First-principles data

SiO2 in a low-density amorphous state, one Kr atom, bottleneck geometry for a single cell: centre to nearest atom of the empty glass 2.58 Å, ring composition 9 Si and 9 O, shortest guest–glass separation Kr···O 2.88 Å by r2SCAN+rVV10 (remark: not checked against measurements; the glass is a bond-switching model) → permeation activation energy EP (maximum along the most favorable pathway through the glass, measured from the free gas) 0.19 eV, percolation barrier for diffusion through the glass, measured from the deepest site 0.47 eV, zero-point energy correction to the permeation barrier 0.01 eV
adsorbate-free W(110), band of the in-plane vibration of H bonded to three W (mixed with the up-and-down vibration of H bonded to three W; the higher in wavenumber of 2 such; 2 modes per cell) at the reacting site after the step H2 → H* + H* (H2 dissociates at a bond to H), simulation cell of 1.1 nm² by r2SCAN+rVV10 (remark: the product may have lower forms) → band composition (share of the assigned motion) 60 %
the second intermediate in the aqueous cleavage of the Si-N bond of Si(NH2)2F-NHSiH3 (a cluster model of silicon nitride) by HF2⁻, 6 further explicit waters, etchant at 1 mol/L, associative path; at this point: adduct by ωB97M-V/SMD//B3LYP-D4 → Wiberg bond index (WBI) for the Si-N bond to the departing group 0.69, IAO-derived charge of the silicon center 1.82 e, intrinsic atomic orbital (IAO) charge of the departing nitrogen -1.15 e
gas-phase reaction Ir(acac) + CH3OH → IrH(CH3O)(acac), acac: acetylacetonate by PW6B95-D3(BJ)//ωB97X-D3(BJ) (remark: the same calculation in ωB97M-V missed its lab check on activation energies) → enthalpic barrier at 298 K from infinitely separated reactants along the singlet reaction path -64.1 kJ mol⁻¹
bond scission in adsorbed SiH3I yielding SiH2I* + H* on the Si/Ti-terminated (131) plane of the C54 polymorph of TiSi2 (Miller indices for a < b < c) by harmonic transition-state theory on r2SCAN+rVV10//rev-vdW-DF2 (remark: the same calculation in rev-vdW-DF2 missed its lab check on barriers; it probably has a faster way to split) → log10 kf(200 °C) in s⁻¹ 13.0, log10 kf(300 °C) in s⁻¹ 13.1, log10 kf(400 °C) in s⁻¹ 13.1, log10(k_rev/s⁻¹) at 300 °C, per site at unit coverages 8.9, log10 of the reactive sticking coefficient at 300 °C 0.0
aqueous oxidation of the Si-H bond of Si(NH2)3-H (a cluster model of hydrogen-rich nitride or polysilazane) by H2O2, microsolvated by 3 additional H2O, c(etchant) = 1 mol/L, oxidation in multiple steps by PBE0-D3(BJ)/SMD//B3LYP-D4 (remark: this method missed its lab check) → ΔG of the reactant complex vs. separated reactants (25 °C) 4.0 kJ mol⁻¹, G_rel of the 1st intermediate (adduct, T = 25 °C, referenced to separated reactants) -15.6 kJ mol⁻¹, free energy of the hydrogen-transfer transition state TS2 with respect to the isolated reactants at 25 °C -6.4 kJ mol⁻¹, Gibbs free energy change from the separated reactants to the second intermediate, an adduct, at 25 °C -6.0 kJ mol⁻¹, ΔG(TS3, Si–O formation) vs. separated reactants at 25 °C 48.5 kJ mol⁻¹, relative Gibbs energy of intermediate 3 (adduct, 25 °C, separated reactants = 0) 42.7 kJ mol⁻¹
LaTe2 (Pma2, No. 28), after r2SCAN structural relaxation, unit cell with b < a < c by r²SCAN (remark: without dispersion, so weakly bound layers or chains may lie too far apart; its Fermi surface is small, so slight doping could change this greatly) → areal ballistic conductance for transport normal to the (001) plane 0.00374 ×10¹⁵ S/m², areal ballistic conductance for transport normal to the (100) plane 0.0210 ×10¹⁵ S/m², areal ballistic conductance for transport normal to the (010) plane 0.0152 ×10¹⁵ S/m², areal ballistic conductance for transport normal to the (110) plane 0.0148 ×10¹⁵ S/m², areal ballistic conductance for transport normal to the (101) plane 0.0157 ×10¹⁵ S/m², areal ballistic conductance for transport normal to the (011) plane 0.0139 ×10¹⁵ S/m²
the gas-phase dissociative ionization e⁻ + SiH2FCl → SiH2Cl⁺ + F + 2 e⁻ by CCSD(T)//ωB97X-D3(BJ) (remark: not checked against measurements) → 0 K thermochemical limit for the reaction 14.48 eV
solution equilibrium [Ga(H2O)6]^3+ + C2H4NO2^- <=> [Ga(C2H4NO2)(H2O)4]^2+ + 2 H2O with water as the solvent, ligand, in any protonation state: acetohydroxamate by PBE0-D3(BJ)/SMD//B3LYP-D4 with 12 explicit outer waters (remark: the same calculation in ωB97M-V/SMD missed its lab check; the method's mean absolute error on like measurements is 2.2 log units) → log10 of the stability constant at 25 °C 13.4
an extra La atom in amorphous InGaZnO4, Fermi level at mid-gap by PBEsol on r2SCAN geometries (remark: not checked against measurements; a learned potential made the glass) → preferred charge state 3 e
GaN, Ru substituting for Ga (RuGa), lowest formation energy configuration for each q by HSE (remark: the spin is unsure; not checked against measurements) → relaxation volume in charge state -1 with the Fermi level at the valence band maximum 7.1 Å^3, relaxation volume for q = -1, EF at the CBM 1.0 Å^3, sensitivity of the defect formation energy to biaxial tensile strain in the (001) plane, charge state -1, electron chemical potential at the VBM -103 meV/%, minimum ∂E_form/∂ε over orientations, uniaxial tension along [100] with lateral relaxation, charge state -1, Fermi level at Ev -40 meV/%, upper limit over orientations of the formation energy vs. tensile strain slope, uniaxial stress along [100], charge -1, Fermi energy at the valence band edge -25 meV/%
Si(100)-2×1 surface with one NH2 and one H per dimer and all NH2 groups aligned on one side of the row, reaction N-H* + ZrCl4 → N-ZrCl3* + HCl (first ligand exchange), simulation cell of area 1.18 nm² by HSE06-D3(BJ)//r2SCAN+rVV10 (remark: its k-points omit Γ, so the gap may be too wide) → calculated gap between the highest occupied and lowest unoccupied levels of the unreacted thin slab (surface states included) 1.96 eV, vacuum-aligned highest occupied eigenvalue of the initial slab -4.84 eV, lowest unoccupied eigenvalue of the slab prior to the step (E_vac = 0) -2.87 eV, calculated E_gap (thin slab, incl. surface states, after reaction, any gas product removed) 1.97 eV, position of the slab's highest filled level on the vacuum scale following the reaction and release of any volatile product -5.98 eV, position of the reacted slab's lowest empty electronic state relative to E_vac after release of any product gas -4.02 eV
Al3GaP4 (P-43m, No. 215), Mo substituting for Al (MoAl), chemically ordered alloy, growth conditions giving the lowest formation energy, Δμ(Mo) = -1.16 eV, Δμ(Al) = -1.24 eV with respect to elemental Mo and Al by r2SCAN with HSE06 band edges (remark: an unsure finite-size correction; not checked against measurements) → formation energy in the +3 charge state with the Fermi level at the valence band maximum 2.16 eV
H-segregated Ru(0001)/wz-AlN(000-1) coincidence interface, N-terminated, area per solute 0.76 nm², supercell with 4:3 surface cells, rotation angle 30°, in-plane strains in AlN of 0.5% and 0.5% by GGA-PBEsol (remark: the same calculation in r2SCAN missed its lab check; an idealized interface, with no sites tried inside the AlN; includes a transfer of charge that parted faces wouldn't have) → Rice-Wang strengthening energy per solute atom (positive = strengthening, negative = embrittling), solute remaining on the AlN surface -2.82 eV
*BNB → *BN + *B over Mo(321) by harmonic transition-state theory on RPBE//rev-vdW-DF2 (remark: a lower path, on which other bonds change too, may exist) → log10 kf(200 °C) in s⁻¹ 7.8, log10 kf(300 °C) in s⁻¹ 8.7, log10 kf(400 °C) in s⁻¹ 9.4, log10(k_rev/s⁻¹) at 300 °C, per site at unit coverages 2.8
gas-phase reaction CHCCHCCCHCHO → CHCCHCCCHCO + H by r2SCAN-D4//PBE0-D3(BJ) (remark: not checked against measurements) → ΔH_298K of reaction 292.2 kJ mol⁻¹